Calculated properties

According to r²SCAN+D4, Ba2P7I in #11 has a calculated max. energy gap near E_F of 2.005 eV and a calculated HOMO-LUMO gap of 2.005 eV.